{"formula": "GaN", "sg": "P63mc", "case": "cleavage through a sheet of P on N sites in the (10-10) plane, wurtzite structure, 1.51 P per nm² or 1 per 4 primitive cells of the plane, neutral cell, cut between atomic planes 1.84 Å apart, with Ga and N outermost on both sides, with P on the relaxed surface after cleaving", "xc": "r2SCAN", "remark": "may be a surface state", "ionisation potential of the surface with P (vacuum level minus highest occupied level) [eV]": 5.53}